Simulation summary

crystal & space group & system & method & remark & phonon frequency f_50 at 50% of the accumulated κ_ph [THz] & phonon mean free path ℓ at which the normalised accumulated κ is 50% [nm] \\
\hline
β-Si₃N₄ & P6₃/m, No. 176 & Li substituting for Si, BTE-RTA, T = 300 K, q = -3, n_def = 1e20 cm⁻³, carrier-phonon scattering not included & HSE06 (partly with r2SCAN force constants) + T-matrix and Boltzmann transport & the same calculation in r2SCAN missed its lab check on dopants that give free carriers; the defect's scattering is probably a little low; this method makes the pure crystal's conductivity far too high & 3.4 & 430 \\
c-Si & - & substitutional O, RTA solution at 300 K, spin-1/2 defects of charge -1 at 1×10²⁰ cm⁻³, off-site O in a vacancy-interstitial-type geometry, free-carrier scattering omitted & PBEsol (partly with r2SCAN force constants) + T-matrix and Boltzmann transport & the same calculation in r2SCAN missed its lab check on dopants that give free carriers; leaves out scattering by the defect's spin or reorientation; from a small supercell, whose images affect the defect strongly; rough, as an atom is too loosely held to be harmonic; sensitive to a small gap between the defect's levels & 1.0 & 1500 \\
3C-SiC & F4̄3m, No. 216 & Y substituting for C, charge state +3, off-center Y, free-carrier scattering neglected, defect concentration 1×10²⁰ cm⁻³, 300 K, RTA & HSE06 (partly with r2SCAN force constants) + T-matrix and Boltzmann transport & the same calculation in r2SCAN missed its lab check on dopants that give free carriers; the defect's scattering is probably a little low; may not be converged in the phonon mesh; from a small supercell, whose images affect the defect strongly & 1.9 & 1200 \\
ZnInGaO₄ & R3m, No. 160 & Be substituting for In, 1×10²⁰ cm⁻³ of off-center beryllium in the -1 charge state, ordered host model, no scattering by free electrons or holes, within the RTA at 300 K & HSE06 (partly with r2SCAN force constants) + T-matrix and Boltzmann transport & the same calculation in r2SCAN missed its lab check on dopants that give free carriers; the defect's scattering is probably a little low; the real, disordered material conducts heat much less well & 1.5 & 230 \\
alpha-Al₂O₃ & R3̄c, No. 167 & H interstitial defect, BTE-RTA, T = 300 K, q = +1, n_def = 1e20 cm⁻³, carrier-phonon scattering not included & r2SCAN + T-matrix and Boltzmann transport & this method missed its lab check on dopants that give free carriers; the defect's scattering is probably a little low & 4.7 & 59 \\
wurtzite ZnO & - & Sb substituting for Zn, BTE-RTA, T = 300 K, q = +3, n_def = 1e20 cm⁻³, carrier-phonon scattering not included & HSE06 (partly with r2SCAN force constants) + T-matrix and Boltzmann transport & the same calculation in r2SCAN missed its lab check on dopants that give free carriers; the defect's scattering is probably a little low; the change in the bonds probably reaches beyond the atoms calculated & 1.6 & 170 \\
Ge-I & - & B interstitial defect, BTE-RTA, T = 300 K, q = +1, n_def = 1e20 cm⁻³, carrier-phonon scattering not included & PBEsol (partly with r2SCAN force constants) + T-matrix and Boltzmann transport & the same calculation in r2SCAN missed its lab check on dopants that give free carriers; from a small supercell, whose images affect the defect strongly; the host's gap nearly or wholly closes in this functional; the force constants are rough & 0.94 & 1000 \\
C & Fd-3m & V on C's site, charge -1, 2 unpaired electrons, no free-carrier scattering, 1e20 defects/cm³, 300 K, relaxation-time approximation & r2SCAN + T-matrix and Boltzmann transport & this method missed its lab check on dopants that give free carriers; leaves out scattering by the defect's spin or reorientation & 5.5 & 470 \\
zinc-blende AlP & F-43m & vacancy on P's site, charge +1, no free-carrier scattering, 1e20 defects/cm³, 300 K, relaxation-time approximation & PBEsol (partly with r2SCAN force constants) + T-matrix and Boltzmann transport & the same calculation in r2SCAN missed its lab check on dopants that give free carriers; the defect's scattering is probably a little low; a lower structure may have been missed; this charge state may not be the stable one; rough, as an atom is too loosely held to be harmonic & 2.7 & 48 \\
zinc-blende BP & F4̄3m, No. 216 & Si substituting for B, BTE-RTA, T = 300 K, q = +1, n_def = 1e20 cm⁻³, carrier-phonon scattering not included & HSE06 (partly with r2SCAN force constants) + T-matrix and Boltzmann transport & the same calculation in r2SCAN missed its lab check on dopants that give free carriers & 4.1 & 890 \\
c-BN & - & Cr substituting for B, charge state +1, 2 unpaired electrons, free-carrier scattering neglected, defect concentration 1 × 10²⁰ cm⁻³, T = 300 K, RTA & PBEsol (partly with r2SCAN force constants) + T-matrix and Boltzmann transport & the same calculation in r2SCAN missed its lab check on dopants that give free carriers; the defect's scattering is probably a little low; leaves out scattering by the defect's spin or reorientation; from a small supercell, whose images affect the defect strongly & 11 & 90 \\
wurtzite AlN & P6₃mc, No. 186 & Ti substituting for Al, charge state q = 0, spin S = 1/2, defect density 1×10²⁰ cm⁻³, relaxation time approximation at 300 K & HSE06 (partly with r2SCAN force constants) + T-matrix and Boltzmann transport & the same calculation in r2SCAN missed its lab check; leaves out scattering by the defect's spin or reorientation & 3.5 & 390 \\
zinc-blende InP & F4̄3m, No. 216 & C substituting for In, within the RTA at T = 300 K, neutral charge state, spin S = 1/2, off-site carbon, concentration 1x10^20 cm^-3 & r2SCAN + T-matrix and Boltzmann transport & this method missed its lab check; leaves out scattering by the defect's spin or reorientation & 0.96 & 510 \\
wurtzite GaN & P63mc & Zr on Ga's site, charge +1, no free-carrier scattering, 1e20 defects/cm³, 300 K, relaxation-time approximation & r2SCAN + T-matrix and Boltzmann transport & this method missed its lab check on dopants that give free carriers; the defect's scattering is probably a little low & 2.7 & 380 \\
zinc-blende GaAs & F4̄3m, No. 216 & P interstitial defect, BTE-RTA, T = 300 K, q = +1, n_def = 1e20 cm⁻³, carrier-phonon scattering not included & PBEsol (partly with r2SCAN force constants) + T-matrix and Boltzmann transport & the same calculation in r2SCAN missed its lab check on dopants that give free carriers; the defect's scattering is probably a little low; from a small supercell, whose images affect the defect strongly & 1.9 & 56 \\
baddeleyite-type HfO₂ & - & Li substituting for Hf, BTE-RTA, T = 300 K, q = -3, n_def = 1e20 cm⁻³, carrier-phonon scattering not included & r2SCAN + T-matrix and Boltzmann transport & this method missed its lab check on dopants that give free carriers; the defect's scattering is probably a little low; the host's anharmonic force constants fit less well than usual; rough, as an atom is too loosely held to be harmonic & 2.1 & 30 \\
zinc-blende GaP & F4̄3m, No. 216 & Zr substituting for Ga, BTE-RTA, T = 300 K, q = +1, n_def = 1e20 cm⁻³, carrier-phonon scattering not included & PBEsol (partly with r2SCAN force constants) + T-matrix and Boltzmann transport & the same calculation in r2SCAN missed its lab check on dopants that give free carriers; the defect's scattering is probably a little low; from a small supercell, whose images affect the defect strongly & 1.3 & 430 \\
zinc-blende Ge₀.₅Si₀.₅ & F4̄3m, No. 216 & Br substituting for Ge, single-mode RTA at T = 300 K, ordered approximant, net defect charge +1 e, 1×10²⁶ defects/m³, e-ph scattering omitted & r2SCAN + T-matrix and Boltzmann transport & this method missed its lab check on dopants that give free carriers; rough, as its electronic state depends on the k-points; the real, disordered material conducts heat much less well; rough, as an atom is too loosely held to be harmonic & 1.2 & 640 \\
bixbyite In₂O₃ & - & La substituting for In, In site with C2 symmetry, neutral charge state, defect concentration 1×10²⁰ cm⁻³, T = 300 K, RTA & r2SCAN + T-matrix and Boltzmann transport & this method missed its lab check & 1.4 & 110 \\
β-Ga₂O₃ & - & B substituting for Ga, tetrahedral Ga site, neutral, B relaxed off the site, 1e20 defects/cm³, 300 K, relaxation-time approximation & PBEsol (partly with r2SCAN force constants) + T-matrix and Boltzmann transport & the same calculation in r2SCAN missed its lab check & 2.0 & 71 \\
AlSb & F4̄3m, No. 216 & In substituting for Al, 1e20 neutral defects per cm³ at 300 K, in the relaxation time approximation & HSE06 (partly with r2SCAN force constants) + T-matrix and Boltzmann transport & the same calculation in r2SCAN missed its lab check & 2.0 & 220 \\
zinc-blende GaSb & F4̄3m, No. 216 & Sn substituting for Ga, BTE-RTA, T = 300 K, q = +1, n_def = 1e20 cm⁻³, carrier-phonon scattering not included & PBEsol (partly with r2SCAN force constants) + T-matrix and Boltzmann transport & the same calculation in r2SCAN missed its lab check on dopants that give free carriers; the defect's scattering is probably a little low; the host's gap nearly or wholly closes in this functional & 1.1 & 400 \\
B1 MgO & - & Pt substituting for Mg, defect conc. 1E20/cm³, zero charge, 2 unpaired e⁻, temp. 300 K, relaxation-time approx. & HSE06 (partly with r2SCAN force constants) + T-matrix and Boltzmann transport & the same calculation in r2SCAN missed its lab check; leaves out scattering by the defect's spin or reorientation & 7.2 & 21 \\